Compound	System	Functional	Remark	³⁵Cl isotropic hyperfine coupling constant [MHz]	Axial part b of the chlorine-35 hyperfine interaction (where A∥ = a + 2b) [MHz]
monoclinic zirconium(IV) oxide	Cl–N complex (Cl_O–N_O), charge -1, spin 1/2, on the O site with 4 Zr at a mean 2.21 Å and the O site with 3 Zr at a mean 2.09 Å, about C1 symmetry, nucleus: Cl with 3 Zr at 2.42 to 2.63 Å, 2 O at 2.63 to 2.69 Å and 1 N at 2.70 Å, part of the defect, 2.42 Å from the atom with the most spin	DD-PBE0 on HSE06 geometries	the isotropic part lacks core polarization	-2.88	-0.38